Calculated properties

| compound | system | theory | remark | result |
|---|---|---|---|---|
| gaseous ScBr3 | p = 10 Pa, p(N2) = 100 Pa | unimolecular rate theory on CCSD(T)//PBE0-D3(BJ) | the same calculation in ωB97M-V missed its lab check on main-group rates; the vapour is mostly oligomers, which may decompose faster; faster routes may be missing; the program warned about an electronic state | lg(k_upper / s⁻¹) at 100 °C, one-step unimolecular decomposition via monomers, sum over channels -57.1; lg(k_upper / s⁻¹) at 200 °C, one-step unimolecular decomposition via monomers, sum over channels -40.9 |
| freestanding Hf0.5Zr0.5O2 membrane with (001) faces and 6 cation layers, derived from the monoclinic P21/c polymorph | layer-ordered Hf/Zr, (2×1) surface cell, no adsorbates, 1 Be on Hf sites with 1 O vacancy per 53 Å² cell, dopants in the first cation layer on the face with the lower pre-doping vacuum level | r2SCAN+rVV10 | not checked against measurements | mean doping-induced bond-vector change in cation layer 1 from the face with the higher pre-doping vacuum level 0.00 Å; mean doping-induced bond-vector change in cation layer 2 from the face with the higher pre-doping vacuum level 0.01 Å; mean doping-induced bond-vector change in cation layer 3 from the face with the higher pre-doping vacuum level 0.01 Å; mean doping-induced bond-vector change in cation layer 4 from the face with the higher pre-doping vacuum level 0.03 Å; mean doping-induced bond-vector change in cation layer 5 from the face with the higher pre-doping vacuum level 0.15 Å; mean doping-induced bond-vector change in cation layer 6 from the face with the higher pre-doping vacuum level 0.55 Å |
| the reaction Ir(EtCp)(chd)* → Ir(EtCp)* + chd* on Ir(211) | chd: 1,3-cyclohexadiene | harmonic transition-state theory on r2SCAN+rVV10//rev-vdW-DF2 | the same calculation in rev-vdW-DF2 missed its lab check on barriers; an adsorbate's ring lies on the surface, and has nearly left its metal; no saddle was found on the path | log10 of the forward rate constant in s⁻¹ at 200 °C 5.7; log10 of the forward rate constant in s⁻¹ at 300 °C 7.2; log10 of the forward rate constant in s⁻¹ at 400 °C 8.3; log10 k_b (s⁻¹ per site, unit coverages) at 300 °C -7.2 |
| H interstitial in amorphous In-Sn-Zn-O (In:Sn:Zn = 4:1:1) | number of atoms: 150, sample index: 3, Fermi level: CBM, reference: ½H2 | HISS | a learned potential made the glass; not checked against measurements | min. E_f over sites (charge state +1) -1.74 eV; most-stable-site formation energy (charge -1, only hydridic H counted at -1) 0.45 eV |
| w-aluminum nitride | Mg_Al-B_Al complex, defect charge +1, Cs point symmetry | r2SCAN | - | minimum B-N bond distance at the defect site 1.476 Å; total spin magnetic moment 2 Bohr magnetons |
| the aqueous conversion of [Y(C6H6O7)(H2O)5]⁺ (square antiprismatic, singlet, ligand bound by 1 alcohol OH and 2 carboxyl O, protonated at carboxyl O and coordinated alcohol O) to [Y(C6H6O7)(H2O)6]⁺ (square antiprismatic, singlet, ligand bound by 2 carboxyl O, protonated at alcohol O and carboxyl O) | balanced by liquid water; ligand, in any protonation state: citrate | r2SCAN-D4/SMD//B3LYP-D4 with no outer waters | not checked against measurements | ΔG°(25 °C) 4.6 kJ mol⁻¹ |
| Si vacancy with added 3 H near the interface of pseudomorphic Si0.75Ge0.25 on Si(001) | at a depth of 3.4 Å in the Si from interface 1 | HISS | one site in one model; not checked against measurements | total binding energy with respect to 3 isolated H atoms (positive = stable), with the charge state held at +1 9.59 eV; total binding energy with respect to 3 isolated H atoms (positive = stable), with the charge state held at -1 9.46 eV; binding energy relative to 3 free H atoms (positive if bound), Fermi level at the VBM of Si0.75Ge0.25 9.61 eV; binding energy vs. 3 free H atoms (bound if > 0), Fermi energy at the conduction-band minimum of Si0.75Ge0.25 9.22 eV |
| Al-substituted diamond (Fd-3m, Al/(Al+C) = 0.781%, Al content 1.4×10²¹ cm⁻³) | periodically doped with neutral impurities, r2SCAN cell parameters from before doping, excluding SOC | LAK on r2SCAN geometries | not checked against measurements; its carriers are neither clearly free nor bound; the valence band edge is ill-defined | calculated average minority-spin in-gap impurity band energy relative to the VBM 0.34 eV; calculated onset of the impurity band in the gap (minority spin, VBM set to zero) 0.19 eV; calculated height of the minority-spin in-gap dopant band top above the VB edge 0.57 eV; fractional occupancy of the in-gap impurity band in the minority-spin channel 56 %; Al character of the minority-spin in-gap impurity band 13 %; combined contribution of the sites adjacent to the Al dopant to the spin-minority defect band in the gap 33 % |